Th4PdPt3 [No. 25] was studied in r2SCAN meta-GGA, where its ε_2^inter(3 eV) equals 9.8 and its ε_2^inter(5 eV) equals 10.

Rh3IrGe4 [No. 6] was studied in r2SCAN meta-GGA, where its average imaginary part of the interband relative permittivity (800–2500 nm) equals 11.

Ba2MgB2S6 [No. 166] was studied in r2SCAN meta-GGA, where its ΔH_f equals -1.4 eV per atom.

Within r2SCAN+rVV10, Rb4CeNp3S8 [No. 166] is found to have a conduction-band density-of-states effective mass of 0.59 mₑ, a CB effective density of states at 300 K of 1.1e+19 cm⁻³, an E(next same-spin CB) − E(lowest CB) of 0.00 eV, an absolute energy difference between the majority- and minority-spin conduction band edges of 0.42 eV, a DOS effective mass m*_DOS (holes) of 16 mₑ and an effective density of states for holes at T = 300 K of 1.6e+21 cm⁻³.

Cu2O3 [No. 167] was studied in r2SCAN meta-GGA, where its rigidity modulus equals 94.0 GPa, its Young's modulus of elasticity equals 245 GPa, its lateral contraction ratio ν equals 0.30, its crystal density equals 6.20 g/cm3, its inverse volume compressibility equals 208 GPa and its universal anisotropy factor A_U equals 0.06.

Ce2Zn3Ge6 [No. 63] was studied in r2SCAN meta-GGA, where its plasma frequency equals 2.22 eV, its Fermi velocity v_F (rms) equals 3.48 ×10⁵ m/s, its resistivity–mean free path product (ρλ) equals 40.8 ×10⁻¹⁶ Ω m², its lowest free-carrier plasma energy equals 1.19 eV, its maximum plasma frequency equals 2.62 eV and its ρ_0λ along the best axis equals 30.9 ×10⁻¹⁶ Ω m².

Within r2SCAN+rVV10, Ba2InGa2Sb4 [No. 12] is found to have a Ga 4s-band center vs. E_F (occupied states) of -6.41 eV, a number of electrons in occupied 4p states per Ga atom of 2.1, a number of electrons in occupied 5s states per Sb atom of 1.6, a Sb 5s-band center vs. E_F (occupied states) of -9.31 eV, a number of electrons in occupied 5p states per Sb atom of 3.8 and a Sb 5p-band center vs. E_F (occupied states) of -2.77 eV.

Within r2SCAN with spin–orbit coupling, K8Cr4UO18(NO3)2 [No. 2] is found to have a spin-orbit-induced spin splitting in the valence band of 0.00 meV, a VB spin-splitting coefficient α of 0.00 eV Å, a conduction-electron spin splitting of 0.00 meV and a spin-splitting parameter α of the conduction band of 0.00 eV Å.

Within HSE06 hybrid DFT, C17H15BrN2O2 [No. 2] is found to have a calculated minimum direct band gap of 3.76 eV and a calculated E_g (with SOC) of 3.76 eV.

Within r2SCAN+U, Sr3NiFe2O9 [No. 164] (remark: metallic, and in good metals electrons carry most of the heat) is found to have a ratio of bulk modulus to shear modulus of 1.58, a longitudinal sound velocity of 6.96 km/s, a v_t of 4.08 km/s, a v_m of 4.52 km/s, a θ_Debye of 601 K and a minimum phonon thermal conductivity of 1.7 W m-1 K-1.

Within r2SCAN meta-GGA, Mg2Ni2AuZn5 [P4/mbm] is found to have a 450 nm reflectance of 61 %, a 550 nm reflectance of 61 %, a 633 nm reflectance of 67 % and a 650 nm reflectance of 69 %.

Cu2Se3O6 [No. 2] was studied in r2SCAN+rVV10, where its compression modulus equals 27 GPa.

La5Ni2Sb [No. 140] was studied in r2SCAN meta-GGA, where its plasma frequency equals 2.10 eV, its Fermi velocity v_F (rms) equals 2.39 ×10⁵ m/s, its resistivity–mean free path product (ρλ) equals 28.9 ×10⁻¹⁶ Ω m², its lowest free-carrier plasma energy equals 1.90 eV, its maximum plasma frequency equals 2.20 eV and its ρ_0λ along the best axis equals 26.6 ×10⁻¹⁶ Ω m².

Within r2SCAN meta-GGA, La6CoGe2S14 [No. 143] is found to have a rigidity modulus of 31.7 GPa, a Young's modulus of elasticity of 81.4 GPa, a lateral contraction ratio ν of 0.29, a crystal density of 4.55 g/cm3, an inverse volume compressibility of 63.4 GPa and a universal anisotropy factor A_U of 0.14. In the lab, La6CoGe2S14 (hexagonal, P63) shows a density of 4.607 g/cm³ (calculated from X-ray cell).

Within r2SCAN meta-GGA, Fe2CoSn [No. 216] is found to have an ε_2^inter(3 eV) of 9.6 and an ε_2^inter(5 eV) of 7.3.

Within r2SCAN meta-GGA, CrIrAl5 [No. 123] is found to have a Re(ε) at 633 nm of -1.8 and an imaginary part of the dielectric constant at a wavelength of 633 nm of 21.